bilayer of α-In2Se3-type Ga2Te3 (fourfold side up) on α-In2Se3-type Ga2Te3 (fourfold side down) midway between AbBcA BaCcB and AbBcA CbAaC stacking, site order: bottom to top, uppercase = anion by rev-vdW-DF2 (remark: not checked against measurements; rough, as the gap is nearly or fully closed; a layer's own planes slip at some shifts, so it may keep its form only by symmetry; sensitive to the choice of valence shells) => energy relative to AbBcA BaCcB stacking 16.91 meV per unit cell, interlayer spacing between the facing atomic planes 3.211 Å